Calculated properties

[rSCAN] rhombohedral Al2InGaO6 (space group R3) (remark: doubtful): direction-averaged hole mass mh (harmonic mean) = 1.939 mₑ